When the pre-reaction adduct for gas-phase formation of Si(OH)(OSiH3)3 and N(CH3)3 from HN(CH3)2 and Si(OCH3)(OSiH3)3 (singlet; second reactant: a molecular model of a methoxy group; surface modeled: silica) is calculated with PW6B95-D3(BJ)//ωB97X-D3(BJ) (remark: not checked against measurements), the H_rel (298 K, separated reactants as zero) is -29.1 kJ/mol.
We ran PW6B95-D3(BJ)//ωB97X-D3(BJ) on the product adduct of the vapor-phase abstraction step Ti(CH3)Cl3 + H → Ti(CH3)Cl2 + HCl (spin doublet) (remark: not checked against measurements) and found that its H_rel (298 K, separated reactants as zero) is -62.7 kJ/mol.